formula, case, method, remark, result
subsurface interstitial H under the TiN(100) surface, "the most weakly bound atom of an adsorbed layer of 9.8 H atoms/nm² (7 per cell), with the others left on the surface, most stable site up to 2.15 Å deep", rev-vdW-DF2, "metastable, as a structure with two adatoms bonded lies lower", vibrational frequency of H in the fixed host (lowest of three modes) 749 cm⁻¹; vibrational frequency of H in the fixed host (middle of three modes) 1266 cm⁻¹; vibrational frequency of H in the fixed host (highest of three modes) 1924 cm⁻¹
subsurface interstitial H under the Si/Ti-terminated TiSi(210) surface, "axes b < c < a, the most weakly bound atom of an adsorbed layer of 10.3 H atoms/nm² (10 per cell), with the others left on the surface, most stable site up to 2.15 Å deep", rev-vdW-DF2, -, vibrational frequency of H in the fixed host (lowest of three modes) 965 cm⁻¹; vibrational frequency of H in the fixed host (middle of three modes) 1024 cm⁻¹; vibrational frequency of H in the fixed host (highest of three modes) 1090 cm⁻¹
transition state for diffusion of H into the Si-terminated hexagonal MoSi2(10-11) surface, "1.4 H/nm², most stable subsurface site at depth ≤ 2.15 Å ↔ most stable site at depth 2.15–4.3 Å", rev-vdW-DF2, -, vibrational frequency of H in the fixed host (lower of two modes across the path) 1180 cm⁻¹; vibrational frequency of H in the fixed host (higher of two modes across the path) 1663 cm⁻¹
H absorbed interstitially below the stepped Rh(211) surface, "weakest-bound H at 15.5 atoms/nm² (11/cell), most stable subsurface site at depth ≤ 2.15 Å, others still adsorbed", rev-vdW-DF2, -, vibrational frequency of H in the fixed host (lowest of three modes) 608 cm⁻¹; vibrational frequency of H in the fixed host (middle of three modes) 646 cm⁻¹; vibrational frequency of H in the fixed host (highest of three modes) 718 cm⁻¹
interstitial H in the Pt(111) subsurface, "weakest-bound H at 10.6 atoms/nm² (5/cell), most stable subsurface site at depth ≤ 2.15 Å, others still adsorbed", rev-vdW-DF2, -, vibrational frequency of H in the fixed host (lowest of three modes) 503 cm⁻¹; vibrational frequency of H in the fixed host (middle of three modes) 617 cm⁻¹; vibrational frequency of H in the fixed host (highest of three modes) 1050 cm⁻¹
atomic H on the Si/Ti-terminated C54-TiSi2(131) surface, "axes a < b < c, the most weakly bound atom of an adsorbed layer of 9.5 H atoms/nm² (7 per cell), with the others left on the surface, most stable site", rev-vdW-DF2, -, vibrational frequency of H in the fixed host (lowest of three modes) 497 cm⁻¹; vibrational frequency of H in the fixed host (middle of three modes) 965 cm⁻¹; vibrational frequency of H in the fixed host (highest of three modes) 1403 cm⁻¹
the transition state for diffusion of H into the Si/Ti-terminated Ti5Si3(0001) surface, "the most weakly bound atom of an adsorbed layer of 10.4 H atoms/nm² (5 per cell), with the others left on the surface, between its most stable site on the surface and that up to 2.15 Å deep", rev-vdW-DF2, the highest saddle may be that of a move along the surface; the saddle leads to a state with another adatom moved, vibrational frequency of H in the fixed host (lower of two modes across the path) 963 cm⁻¹; vibrational frequency of H in the fixed host (higher of two modes across the path) 1488 cm⁻¹